tapiolite FeO6Ta2; DFT-r2SCAN; bulk modulus K: 206 GPa
Na14Cd3Sb4O20 [P-1]; DFT-r2SCAN; bulk modulus K: 81 GPa
orthorhombic Al7As6LiS2 [#55]; r2SCAN+rVV10; bulk modulus K: 66 GPa
triclinic FeGe16O48PSi6 [#1]; DFT-r2SCAN; bulk modulus K: 41 GPa
monoclinic O7S2Si4 [#15]; DFT-r2SCAN; bulk modulus K: 28 GPa
orthorhombic BiF5In2O2 [#62]; r2SCAN+rVV10; bulk modulus K: 117 GPa
rhombohedral AlO3Pr; DFT-r2SCAN; bulk modulus K: 205 GPa
cubic FeRh2Sc [#225]; DFT-r2SCAN; bulk modulus K: 175 GPa